Within transition-state theory on RPBE//r²SCAN+rVV10, the etch step (*N)2SiF2 + HF(g) + NH3(g) → (*N)SiF3 + *NH + NH3(g) (HF breaking the Si-N back bond, with NH3 as the proton's relay; once the site has reacted with 1 HF) on a-Si3N4 surface at coverages of 4.3 nm⁻² for NH2 and 4.3 nm⁻² for NH (Si site with initial bond lengths Si-F 1.59, 1.61 Å and Si-N 1.73, 1.75 Å, breaking the 1.75 Å bond, 1.16 nm² cell) (remark: r2SCAN+rVV10 missed its lab check on barriers; a lower path may exist; its edge-sharing tetrahedra may be unusually reactive; one patch of a glass that a learned potential made; one site of one small amorphous model; the surface is metastable, as it has a lower form) is found to have a log10 of the rate constant of crossing the barrier in s⁻¹ (from the adsorbed state, 25 °C) of -19.0, a log10 of the rate constant of crossing the barrier in s⁻¹ (from the adsorbed state, 250 °C) of -6.3 and a log10 of the rate constant of crossing the barrier in s⁻¹ (from the adsorbed state, 600 °C) of 0.4. Within r²SCAN-D4//ωB97X-D3(BJ), the gas-phase dissociative electron attachment e⁻ + HfCl2(OiPr) → HfCl(OiPr)⁻ + Cl (remark: not checked against measurements) is found to have a thermochemical threshold energy at 0 K of 4.67 eV.